LDA gives orthorhombic AgBiF4 in Cmmm a volume of 16.7 Å³ per atom.